GGA-PBEsol gives orthorhombic In5GaP5As [No. 25] an electron effective mass of 0.04 m₀.
r²SCAN predicts that rhombohedral SbAl4PAs4 [No. 160] has an atomic volume of 24.2 Å³/atom.
SevenNet-l3i5 (machine-learned potential) gives rhombohedral Al4Ti3C6 [No. 166] a C44 of 119.6 GPa, a Poisson's ratio (Voigt–Reuss–Hill average) of 0.245, a longitudinal wave speed c_L in a polycrystal of 9.676 km/s, a transverse acoustic velocity v_T in polycrystalline form of 5.624 km/s and a θ_D from elastic constants of 837.7 K.
revTPSS predicts that cubic Cu3NbS4 [No. 215] (keeping the Cu3VS4 lattice) has a harmonic average of the effective mass of holes over crystal directions of 0.751 m₀.
GGA-PBEsol gives MnCr5 [Cmmm] an atomic volume of 11.0 Å³/atom.
rev-vdW-DF2 gives rhombohedral AuGaSe2 [No. 166] an atomic volume of 24.5 Å³/atom.
r²SCAN gives orthorhombic BaSrAl4Ge4 [No. 65] (shear strain of +1.5% between the [100] and [001] directions) (remark: doubtful: it relaxed to a cell whose proportions differ from the given one's by over 8%) a calculated electronic band gap of 0.00 eV.
rev-vdW-DF2 gives monoclinic Ge2PbSe2Te2 [No. 12] an enthalpy of formation of -0.04 eV/atom.
r²SCAN gives orthorhombic In2AlAs3 [No. 44] an atomic volume of 26.4 Å³/atom.
rSCAN gives hexagonal WC [No. 194] a mean density of states in a window of roughly ±0.2 eV centred on E_F of 0.276 states/eV per atom, a Fermi velocity averaged over the Fermi surface of 3.668 10⁵ m/s and a total energy with respect to the P4/nmm structure of -215.1 meV atom⁻¹.
PET-OMat-S (machine-learned potential) gives tetragonal Ba4Zn6TlCdSn8 [No. 121] a frequency of the lowest Γ-point optical mode (negative values denote imaginary frequencies) of 29.82 1/cm.
r2SCAN+rVV10 gives FePd2Ni5 [I4/mmm] (at 6 GPa) a calculated electronic band gap of 0.00 eV.